Calculated properties

compound & symmetry & system & theory & remark & result \\
\hline
Ba3FeSn2O9 & P-3m1, #164 & at p = 5 GPa & DFT-r2SCAN & - & density of states within about 0.4 eV of the Fermi energy 0.099 states/eV per atom; spin polarization near the Fermi level 95.65 %; highest spin magnetic moment among all atomic sites 3.481 μB \\
Sn4Zn4S7Se & P3m1 & on the lattice of Pb4Zn4S7Se & rev-vdW-DF2 & - & density of states within about 0.4 eV of the Fermi energy 0.213 states/eV per atom \\
Y3NiLiCuAl3 & P-62c, #190 & biaxially strained by +2.4% in the (0001) plane & BEEF-vdW & - & density of states within about 0.4 eV of the Fermi energy 0.811 states/eV per atom \\
Pb4GeSi7 & P3m1, #156 & at p = 4 GPa & DFT (LDA) & doubtful: the cell's symmetry or starting geometry may have kept it from a lower structure & density of states within about 0.4 eV of the Fermi energy 0.427 states/eV per atom \\
LaCuNb2O7Br & P4/mmm, #123 & - & PBEsol+SOC & - & density of states within about 0.4 eV of the Fermi energy 0.190 states/eV per atom \\
Mn2C & Pnnm & spins up-up-down-down & DFT (LDA) & - & density of states within about 0.4 eV of the Fermi energy 1.279 states/eV per atom; highest spin magnetic moment among all atomic sites 0.000 μB \\
ScV2B6 & P6/mmm & - & DFT (LDA) & - & density of states within about 0.4 eV of the Fermi energy 0.312 states/eV per atom \\
Y3Co7Ir2 & R-3m, #166 & - & DFT-HSE06 & - & density of states within about 0.4 eV of the Fermi energy 0.449 states/eV per atom; spin polarization near the Fermi level -16.69 %; highest spin magnetic moment among all atomic sites 2.091 μB \\
Sc5Co4Sb & P4/mmm, #123 & non-spin-polarized & DFT-HSE06 & - & density of states within about 0.4 eV of the Fermi energy 0.242 states/eV per atom \\
W2Pd2AgAu & Imma, #74 & - & DFT-PBEsol & - & density of states within about 0.4 eV of the Fermi energy 0.448 states/eV per atom \\
lacunar spinel V4GaS8 & F-43m, #216 & biaxially strained by -0.75% in the (001) plane & DFT-PBEsol & - & density of states within about 0.4 eV of the Fermi energy 0.635 states/eV per atom; strain-induced change in total energy 1.014 meV/atom; mean in-plane stress (negative in compression) -1.235 GPa \\
TaVAl6 & Cmmm, #65 & biaxially strained by +2% in the (010) plane & DFT-r2SCAN & - & density of states within about 0.4 eV of the Fermi energy 0.207 states/eV per atom; mean in-plane stress (negative in compression) 6.435 GPa \\